* 3C-silicon carbide (F-43m, No. 216), Sc at the Si position, total magnetic moment 0 μB for q = +1 and 1 μB for q = 0: DD-r2SCAN (remark: the spin is unsure; may be a broken-symmetry spin state) mass-weighted displacement ΔQ between the charge states (+1/0) 1.21 amu^½ Å, largest displacement of an atom between the charge states (+1/0) 0.17 Å
* zinc-blende GaAs (F-43m), Tc on Ga's site, net spin 1 μB at charge +1 and 0 μB at charge 0: DD-r2SCAN mass-weighted displacement ΔQ between the charge states (+1/0) 1.03 amu^½ Å, largest displacement of an atom between the charge states (+1/0) 0.04 Å
* zinc-blende GaP (F-43m), Sn on P's site, net spin 2 μB at charge +1 and 1 μB at charge 0: hybrid DFT (HSE06) (remark: the spin is unsure) mass-weighted displacement ΔQ between the charge states (+1/0) 1.99 amu^½ Å, largest displacement of an atom between the charge states (+1/0) 0.11 Å
* A-type lanthanum oxide, C at the O position, total magnetization (μB): 0 for q = +4, 1 for q = +3, metastable minimum for q = +3: DD-r2SCAN (remark: it has rearranged away from the named sites; one charge is never the lowest (negative U)) mass-weighted displacement ΔQ between the charge states (+4/+3) 3.39 amu^½ Å, largest displacement of an atom between the charge states (+4/+3) 0.14 Å
* alpha-alumina (R-3c, No. 167), Zn at the Al position, total magnetic moment 1 μB for q = 0 and 0 μB for q = -1: hybrid DFT (HSE06) mass-weighted displacement ΔQ between the charge states (0/-1) 1.18 amu^½ Å, largest displacement of an atom between the charge states (0/-1) 0.09 Å
* an O vacancy near the interface of amorphous SiO2 on monolayer MoS2, 4.1 Å into the amorphous SiO2 from interface 1, at a site bonded to 2 Si: HSE06+D3(BJ) (remark: one site in one model; one charge is only metastable; includes a wider rearrangement of the stack; this method missed its lab check; includes rebonding) mass-weighted displacement ΔQ between the charge states (+2/0) 20.4 amu^½ Å
* periclase (magnesium oxide), Zr at the Mg position, total magnetic moment 1 μB for q = +1 and 2 μB for q = 0: DD-r2SCAN mass-weighted displacement ΔQ between the charge states (+1/0) 1.12 amu^½ Å, largest displacement of an atom between the charge states (+1/0) 0.11 Å
* zinc-blende ZnS (F-43m), P on S's site, net spin 0 μB at charge +3 and 1 μB at charge +2: hybrid DFT (HSE06) (remark: it has rearranged away from the named sites; one charge is never the lowest (negative U)) mass-weighted displacement ΔQ between the charge states (+3/+2) 8.42 amu^½ Å, largest displacement of an atom between the charge states (+3/+2) 0.70 Å
* alpha-quartz silica (P3_221, No. 154), complex of B at the Si position and an interstitial Cu atom, total magnetization (μB): 1 for q = -1, 0 for q = -2, metastable minimum for q = -2: hybrid DFT (HSE06) (remark: one charge is never the lowest (negative U)) mass-weighted displacement ΔQ between the charge states (-1/-2) 2.62 amu^½ Å, largest displacement of an atom between the charge states (-1/-2) 0.26 Å
* interstitial H near the Ge(001)/HfO2 interface, 3.8 Å into the amorphous HfO2 from interface 1, the upper (001) face of Ge against HfO2, bonded to 1 O at charge +1, bonded to 3 Hf at charge -1: hybrid DFT (HSE06) (remark: one site in one model; one charge is only metastable; includes a wider rearrangement of the stack; its rebonding leaves an atom further out short of a bond; its depth differs with its charge; this method missed its lab check; includes rebonding) mass-weighted displacement ΔQ between the charge states (+1/0) 22.1 amu^½ Å
* O_i point defect near the interface of a-Al2O3 on a-In3GaZn2O8, a-Al2O3, 1.4 Å from interface 2, neighbours 1 Al + 2 O at q = +2, 3 Al + 1 In at q = -2: hybrid DFT (HSE06) (remark: one site in one model; includes a wider rearrangement of the stack; this method missed its lab check; includes rebonding) mass-weighted displacement ΔQ between the charge states (0/-2) 12.9 amu^½ Å
* alpha-beryllium oxide, vacant Be site, total magnetic moment 2 μB for q = 0 and 1 μB for q = -1: HISS mass-weighted displacement ΔQ between the charge states (0/-1) 1.01 amu^½ Å, largest displacement of an atom between the charge states (0/-1) 0.18 Å